First-principles data

compound & space group & case & method & result \\
\hline
Ti3TaSn2 & P-3m1 & - & DFT (r2SCAN) & C$_{33}$ 236.2 GPa; C$_{44}$ 53.40 GPa; Poisson's ratio (Hill) 0.319; longitudinal acoustic velocity (polycrystalline average) 4.958 km s⁻¹; speed of sound (shear waves, polycrystal) 2.555 km s⁻¹; Debye temperature from elastic constants 324.0 K \\
ZrAgAl & #189 & - & DFT (PBEsol) & C$_{33}$ 171.1 GPa; C$_{44}$ 76.66 GPa; Poisson's ratio (Hill) 0.305; longitudinal acoustic velocity (polycrystalline average) 5.386 km s⁻¹; speed of sound (shear waves, polycrystal) 2.856 km s⁻¹; Debye temperature from elastic constants 360.5 K \\
Pt$_2$Ni$_3$Ge$_4$ & #156 & - & DFT (PBEsol) & C$_{33}$ 273.8 GPa; C$_{44}$ 53.79 GPa; Poisson's ratio (Hill) 0.359; longitudinal acoustic velocity (polycrystalline average) 4.657 km s⁻¹; speed of sound (shear waves, polycrystal) 2.182 km s⁻¹; Debye temperature from elastic constants 299.6 K \\
Pt5InGe & P4/mmm & - & DFT (LDA) & C$_{33}$ 312.6 GPa; C$_{44}$ 85.15 GPa; Poisson's ratio (Hill) 0.357; longitudinal acoustic velocity (polycrystalline average) 4.403 km s⁻¹; speed of sound (shear waves, polycrystal) 2.075 km s⁻¹; Debye temperature from elastic constants 276.5 K \\
Ag$_2$ScGaS$_4$ & #121 & - & DFT (PBEsol) & C$_{33}$ 75.27 GPa; C$_{44}$ 14.19 GPa; Poisson's ratio (Hill) 0.426; longitudinal acoustic velocity (polycrystalline average) 4.417 km s⁻¹; speed of sound (shear waves, polycrystal) 1.585 km s⁻¹; Debye temperature from elastic constants 191.1 K \\
Lu$_6$MoO$_{12}$ & #148 & at the lattice parameters of Sc$_6$MoO$_{12}$ & DFT (r2SCAN) & C$_{33}$ 415.1 GPa; C$_{44}$ 93.83 GPa; Poisson's ratio (Hill) 0.346; longitudinal acoustic velocity (polycrystalline average) 6.124 km s⁻¹; speed of sound (shear waves, polycrystal) 2.973 km s⁻¹; Debye temperature from elastic constants 443.3 K \\
Os$_4$Au$_5$ & #139 & - & DFT (r2SCAN) & C$_{33}$ 369.4 GPa; C$_{44}$ 101.3 GPa; Poisson's ratio (Hill) 0.355; longitudinal acoustic velocity (polycrystalline average) 3.975 km s⁻¹; speed of sound (shear waves, polycrystal) 1.886 km s⁻¹; Debye temperature from elastic constants 250.8 K \\
W2NbS5Te & P3m1 & - & rVV10 & C$_{33}$ 57.83 GPa; C$_{44}$ 12.24 GPa; Poisson's ratio (Hill) 0.257 \\
CsAgO & #139 & - & CAM-B3LYP & C$_{33}$ 39.18 GPa; C$_{44}$ 5.81 GPa; Poisson's ratio (Hill) 0.339; longitudinal acoustic velocity (polycrystalline average) 2.646 km s⁻¹; speed of sound (shear waves, polycrystal) 1.305 km s⁻¹; Debye temperature from elastic constants 143.1 K \\
AgRuNi$_2$C & #123 & at the lattice parameters of MgRuNi$_2$C & DFT (PBEsol) & C$_{33}$ 529.9 GPa; C$_{44}$ 71.08 GPa; maximum site-projected spin moment 0.000 μ_B; Poisson's ratio (Hill) 0.328; longitudinal acoustic velocity (polycrystalline average) 6.234 km s⁻¹; speed of sound (shear waves, polycrystal) 3.151 km s⁻¹ \\
Sc$_5$HfAu$_4$ & #123 & - & DFT (r2SCAN) & C$_{33}$ 136.8 GPa; C$_{44}$ 57.64 GPa; Poisson's ratio (Hill) 0.314; longitudinal acoustic velocity (polycrystalline average) 4.079 km s⁻¹; speed of sound (shear waves, polycrystal) 2.125 km s⁻¹; Debye temperature from elastic constants 260.1 K \\
MgBeHg$_2$Te$_4$ & #156 & - & DFT (PBEsol) & C$_{33}$ 85.14 GPa; C$_{44}$ 12.36 GPa; Poisson's ratio (Hill) 0.345; longitudinal acoustic velocity (polycrystalline average) 3.142 km s⁻¹; speed of sound (shear waves, polycrystal) 1.528 km s⁻¹; Debye temperature from elastic constants 162.5 K \\